r²SCAN gives ZnAuMgCa (F-43m, cubic) a DOS at EF of 0.48 per eV per atom.
r²SCAN gives AlMn4GeC2 (P-6m2, hexagonal) a DOS at EF of 0.47 per eV per atom.
r²SCAN predicts that Co2NbSc2 (Immm, orthorhombic) has a DOS at EF of 0.69 per eV per atom.
r²SCAN gives GaZnCuBa (R3m, rhombohedral) a DOS at EF of 0.53 per eV per atom.
r²SCAN gives PtCuSe3 (C2/m, monoclinic) a DOS at EF of 0.56 per eV per atom.
r²SCAN predicts that Ba8PtAu4 (R-3m) has a DOS at EF of 0.58 per eV per atom.
r²SCAN gives In2Cu2PdNiTi2 (P-4m2, tetragonal) a DOS at EF of 0.46 per eV per atom.
r²SCAN predicts that In2Pt2La (I4/mmm, tetragonal) has a DOS at EF of 0.64 per eV per atom.